First-principles data

ωB97M-V//ωB97X-D3(BJ) gives the gas-phase dissociative electron attachment e⁻ + GaMe2(StBu) → GaMe2 + StBu⁻ (remark: not checked against measurements) a 0 K thermochemical limit for the reaction of 1.56 eV.

r2SCAN-D4//ωB97X-D3(BJ) predicts that the gas-phase dissociative electron attachment e⁻ + CrO(OH) → Cr(OH)⁻ + O (remark: not checked against measurements) has a 0 K thermochemical limit for the reaction of 5.09 eV.

PBE0-D3(BJ)//ωB97X-D3(BJ) gives the gas-phase dissociative ionization e⁻ + Co(CO)2(NO)(OH2) → Co(CO)2(NO)⁺ + H2O + 2 e⁻ (remark: not checked against measurements) a 0 K thermochemical limit for the reaction of 8.09 eV.

PBE0-D3(BJ)//ωB97X-D3(BJ) predicts that the gas-phase dissociative electron attachment e⁻ + W(CO)5(NCMe) → W(CO)5⁻ + MeCN (NCMe: acetonitrile) (remark: not checked against measurements) has a 0 K thermochemical limit for the reaction of -0.71 eV.

ωB97M-V//ωB97X-D3(BJ) predicts that the gas-phase ion-pair formation e⁻ + Ru(chd)(CO)3 → Ru(CO)3⁻ + chd⁺ + e⁻ (chd: 1,3-cyclohexadiene) (remark: not checked against measurements) has a 0 K thermochemical limit for the reaction of 9.13 eV.

CCSD(T)//ωB97X-D3(BJ) gives the gas-phase dissociative electron attachment e⁻ + Si(NMe2)(OMe) → Si(OMe)⁻ + NMe2 (remark: not checked against measurements) a 0 K thermochemical limit for the reaction of 3.55 eV.

r2SCAN-D4//ωB97X-D3(BJ) gives the gas-phase reaction e + SbCl2 → SbCl + Cl⁺ + 2e (remark: not checked against measurements) a 0 K thermochemical limit for the reaction of 16.30 eV.

r2SCAN-D4//ωB97X-D3(BJ) predicts that the gas-phase dissociative ionization e⁻ + HfCpMe2 → HfCpMe + CH3⁺ + 2 e⁻ (remark: not checked against measurements) has a 0 K thermochemical limit for the reaction of 13.22 eV.

CCSD(T)//ωB97X-D3(BJ) gives the gas-phase ion-pair formation e⁻ + NF2Cl → NF2⁺ + Cl⁻ + e⁻ (remark: not checked against measurements) a 0 K thermochemical limit for the reaction of 9.52 eV.

r2SCAN-D4//ωB97X-D3(BJ) predicts that the electron-attachment-induced cleavage of vapor-phase GeH2F2 into neutral GeH2F and the atomic fluorine anion (remark: not checked against measurements) has a 0 K thermochemical limit for the reaction of 2.16 eV.

ωB97M-V//ωB97X-D3(BJ) predicts that the gas-phase ion-pair formation e⁻ + AlH(OiPr) → Al(OiPr)⁺ + H⁻ + e⁻ (remark: not checked against measurements) has a 0 K thermochemical limit for the reaction of 9.19 eV.

ωB97M-V//ωB97X-D3(BJ) predicts that the gas-phase dissociative ionization e⁻ + SiH3Br → SiH3⁺ + Br + 2 e⁻ (remark: not checked against measurements) has a 0 K thermochemical limit for the reaction of 11.88 eV.

ωB97M-V//ωB97X-D3(BJ) gives the gas-phase reaction e + CoCl2Br → CoCl2 + Br⁺ + 2e (remark: not checked against measurements) a 0 K thermochemical limit for the reaction of 12.69 eV.

r2SCAN-D4//ωB97X-D3(BJ) predicts that the gas-phase reaction e + BH2 → BH + H⁺ + 2e (remark: not checked against measurements) has a 0 K thermochemical limit for the reaction of 17.53 eV.

CCSD(T)//ωB97X-D3(BJ) predicts that the electron-attachment-induced cleavage of vapor-phase SiOCl(OH) into neutral SiCl(OH) and the atomic oxygen anion (remark: not checked against measurements) has a 0 K thermochemical limit for the reaction of 4.15 eV.

PBE0-D3(BJ)//ωB97X-D3(BJ) gives e + LaF2 → F + LaF+ + 2e (dissociative ionization, gas phase) (remark: not checked against measurements) a 0 K thermochemical limit for the reaction of 12.08 eV.

B2GP-PLYP-D3(BJ)//ωB97X-D3(BJ) predicts that the gas-phase dissociative electron attachment e⁻ + XeF4 → XeF3 + F⁻ (remark: not checked against measurements) has a 0 K thermochemical limit for the reaction of -1.03 eV.

PBE0-D3(BJ)//ωB97X-D3(BJ) gives the gas-phase ion-pair formation e⁻ + HfCp(OH)2 → Hf(OH)2⁺ + Cp⁻ + e⁻ (remark: not checked against measurements) a 0 K thermochemical limit for the reaction of 8.96 eV.

PBE0-D3(BJ)//ωB97X-D3(BJ) gives the gas-phase dissociative electron attachment e⁻ + TeH(NMe2) → TeH + NMe2⁻ (remark: not checked against measurements) a 0 K thermochemical limit for the reaction of 1.19 eV.

B2GP-PLYP-D3(BJ)//ωB97X-D3(BJ) gives the gas-phase ion-pair formation e⁻ + Rh(CO)(CNMe) → Rh(CNMe)⁻ + CO⁺ + e⁻ (CNMe: methyl isocyanide) (remark: not checked against measurements) a 0 K thermochemical limit for the reaction of 14.79 eV.

B2GP-PLYP-D3(BJ)//ωB97X-D3(BJ) predicts that e + CF2ClI → F + CFClI+ + 2e (dissociative ionization, gas phase) (remark: this method's mean absolute error is over its lab check's limit) has a 0 K thermochemical limit for the reaction of 12.55 eV.

CCSD(T)//ωB97X-D3(BJ) predicts that the Hf(OH)⁺ + OH⁻ channel in the electron-impact ion-pair dissociation of gas-phase Hf(OH)2 (remark: not checked against measurements) has a 0 K thermochemical limit for the reaction of 10.39 eV.

r2SCAN-D4//ωB97X-D3(BJ) predicts that the IrCl2⁺ + OH⁻ channel in the electron-impact ion-pair dissociation of gas-phase IrCl2(OH) (remark: not checked against measurements; a ground state's spin is unsure) has a 0 K thermochemical limit for the reaction of 10.79 eV.

r2SCAN-D4//ωB97X-D3(BJ) gives the gas-phase ion-pair formation e⁻ + MgCl(OMe) → MgCl⁻ + OCH3⁺ (rearranged) + e⁻ (remark: not checked against measurements) a 0 K thermochemical limit for the reaction of 9.81 eV.